formula	case	theory	result
O on the N site at the 180° domain boundary on the (21-30) plane in wurtzite AlN	IDB* model, kink interval 2½ cells, step mechanism: kink motion, charge: +1, wall area per defect: 82 Å²	r2SCAN+rVV10	smallest O bond length, most stable domain-wall configuration 1.91 Å; Bader charge of O at its most stable site at the domain wall -1.79 e; shortest bond length of O in the energetically favoured domain 1.95 Å; Bader charge of O in its preferred domain -1.80 e
magnesium replacing gallium paired with oxygen replacing nitrogen at the 180-degree domain wall on (21-30) in wurtzite GaN	array of kinks spaced 2.5 cells apart on an IDB*, wall moves as the kinks move, defect of charge 0 with its members at (0.333, 0.667, 0) and (-0.333, 0.333, 0) of the non-polar parent cell, wall area 87 Å²/defect	r2SCAN+rVV10	shortest bond length of O in the energetically favoured domain 1.97 Å; Bader charge of O in its preferred domain -1.42 e